DFT results

r²SCAN run on 2H-AlN, O–Si complex (O_N–Si_Al), in its lowest form at each charge (remark: one charge would lose its carrier to a band; not checked against measurements) finished: transition level ε(−/0) measured from the VBM = 4.93 eV, pressure coefficient of ε(0/-1) − EV = 5 meV/GPa, pressure coefficient of the energy separation from the (0/-1) level up to the CBM = 37 meV/GPa
r²SCAN run on oxygen interstitial defect in amorphous In-Ga-Zn oxide of metal composition In:Ga:Zn = 3:1:2, at a site where it rests at charge 0 as a peroxide ion, with O bonded to In at 2.12 Å, In at 2.20 Å, and O bonded to Zn at 2.03 Å, In at 2.19 Å, In at 2.27 Å (remark: a learned potential made the glass; not checked against measurements, and a related check on crystals missed; one site in one model) finished: transition level ε(2−/0) measured from the VBM = 0.49 eV
rev-vdW-DF2 run on Janus 2H MoSSe monolayer (no substrate) with substitutional S_Mo (remark: an unsure charge correction; such values missed their lab check) finished: transition level ε(2−/−) measured from the VBM = 2.19 eV, transition level ε(2−/−) measured down from the CBM = -0.58 eV, charge-state transition energy E(-1/-2) on the absolute vacuum scale = -3.67 eV
G0W0@r2SCAN + r2SCAN relaxation energies run on HfO2 (Pca21), O-site P (P_O), on the 4a site with 3 Hf + 1 O neighbours at a mean 2.21 Å (remark: an unsure finite-size correction; the host's gap may be too narrow; not converged with the cell's size; not checked against measurements) finished: transition level ε(3+/7+) measured from the VBM = 2.54 eV
HSE06 on r2SCAN geometries run on interstitially incorporated Cu in amorphous Zn2SiO4, mean over cells' lowest sites (remark: not checked against measurements; a learned potential made the glass; a charge between them is left out, as it didn't stay on the guest) finished: transition level ε(−/+) measured from the VBM = 3.60 eV
dielectric-dependent range-separated hybrid r2SCAN run on C_S–V_S complex with the vacancy across the layer in free-standing monolayer 2H-WS2 (remark: such values missed their lab check) finished: transition level ε(0/+) measured from the VBM = 0.13 eV, transition level ε(0/+) measured down from the CBM = 2.80 eV, charge-state transition energy E(+1/0) on the absolute vacuum scale = -6.30 eV, transition level ε(−/0) measured from the VBM = 2.23 eV, transition level ε(−/0) measured down from the CBM = 0.70 eV, charge-state transition energy E(0/-1) on the absolute vacuum scale = -4.21 eV
rev-vdW-DF2 run on Li atom at an interstitial site inside a suspended 2H-WSe2 monolayer (remark: the same atoms are lower as another defect; such values missed their lab check) finished: transition level ε(−/0) measured from the VBM = 1.07 eV, transition level ε(−/0) measured down from the CBM = 0.53 eV, charge-state transition energy E(0/-1) on the absolute vacuum scale = -4.25 eV, transition level ε(2−/−) measured from the VBM = 2.03 eV, transition level ε(2−/−) measured down from the CBM = -0.43 eV, charge-state transition energy E(-1/-2) on the absolute vacuum scale = -3.29 eV
DD-r2SCAN run on α-quartz SiO2 (P3221), interstitial N, net spin 0 μB at charge +1 and 1 μB at charge 0 (remark: a lower electronic state was found) finished: transition level ε(0/+) measured from the VBM = 3.75 eV, transition level ε(0/+) measured down from the CBM = 6.83 eV